{"compound": "monoclinic ZrO₂", "space_group": "P2₁/c, #14", "system": "Nb dopant on a Zr site adjacent to a Sr dopant on a Zr site (NbZr–SrZr), charge -2, spin 1/2, about C1 symmetry, nucleus: Nb with 7 O at 1.94 to 2.29 Å, part of the defect and with the most spin", "method": "DD-PBE0 on HSE06 geometries", "remark": "not checked against measurements", "⁹³Nb quadrupolar coupling constant (CQ) [MHz]": -110}
{"compound": "monoclinic HfO₂", "system": "Nb dopant on a Hf site adjacent to an O vacancy (NbHf–VO), charge -1, spin 1, on the O site with 4 Hf at a mean 2.20 Å, about C1 symmetry, nucleus: Nb with 6 O at 2.12 to 2.26 Å, part of the defect and with the most spin", "method": "PBEsol on HSE06 geometries", "remark": "not checked against measurements", "⁹³Nb quadrupolar coupling constant (CQ) [MHz]": -26.9}
{"compound": "alpha-Al2O3", "space_group": "R-3c", "system": "Nb on Al's site, charge +1, spin 1/2, about C1 symmetry, nucleus: Nb with 6 O at 1.90 to 2.09 Å, part of the defect and with the most spin", "method": "r2SCAN on HSE06 geometries", "remark": "not checked against measurements", "⁹³Nb quadrupolar coupling constant (CQ) [MHz]": -87.8}